Calculated properties

When matlockite-type BaFBr [P4/nmm, no. 129] is calculated with PBEsol, the me* is 0.50 m_0.

When a sheet of platinum disulphide (PtS₂) (2L, θ = 180°, S atop S) is calculated with HSE06@PBE, the electron affinity (EA) is 4.47 eV.